HSE12s run on hexagonal WC (#187) finished: D(E) averaged from about 0.2 eV below to about 0.2 eV above E_F = 0.092 states/eV per atom
DFT-PBEsol run on tetragonal Pb3Ti2O5F4 (#139), at 16 GPa finished: electron effective mass = 0.58 m0
TM run on Zr2Mn3Ga (R-3m), at 5 GPa finished: cell volume per atom = 14 Å3/atom
MACE-MPA-0 (machine-learned potential) run on trigonal Ir2AgCuAl6 (#156) finished: bulk elastic modulus = 125 GPa
r2SCAN+D3(BJ) run on triclinic C2H7N3O2 (#2), at 3 GPa finished: relative change in volume ΔV/V_0 = -9.100 %
vdW-DF-cx run on MnAuZn6 (P4/mmm), no spin finished: D(E) averaged from about 0.4 eV below to about 0.4 eV above E_F = 0.716 states/eV per atom
HSE12+SOC run on monoclinic CsBe2I5 (#5) finished: electron effective mass = 0.42 m0
SevenNet-l3i5 (machine-learned potential) run on rhombohedral NbMo2C2 (#166) finished: C44 = 105.8 GPa, VRH Poisson's ratio = 0.343, polycrystalline longitudinal sound velocity = 6.925 km/s, transverse acoustic velocity v_T in polycrystalline form = 3.386 km/s, θ_D from elastic constants = 491.3 K
DFT-PBEsol run on hexagonal Sc2ZrO (#194) finished: cell volume per atom = 17 Å3/atom
optB88-vdW run on VRu3 (Pm-3m) finished: cell volume per atom = 14 Å3/atom
DFT-PBEsol run on CrW2CN2 (I4/mmm) (remark: without LO-TO splitting) finished: highest-frequency Γ mode without LO–TO splitting = 618 cm⁻¹
r2SCAN+rVV10 run on triclinic HfTiMo2O10 (#2), +1.6% uniaxial strain along [001] finished: harmonic mean of the directional hole effective masses = 0.692 m0, strain energy = 2.964 meV atom⁻¹, uniaxial stress σ (positive in tension) = 4.155 GPa